Calculations on HfZrN2 (P-6m2, no. 187) with PET-MAD-S 1.6 (machine-learned potential) (remark: without LO-TO splitting) yield a maximum zone-center phonon frequency (no LO-TO splitting) of 648 cm^-1.